Computed values

Formula & Space group & System & Theory & Cell volume per atom [Å³/atom] \\
\hline
rhombohedral KTiTe2 & R3m & - & HSE06 hybrid DFT & 31 \\
monoclinic Pb2Ti4O9F2 & C2/m & +2% biaxial strain parallel to (010) & PET-OMat-S (machine-learned potential) & 13 \\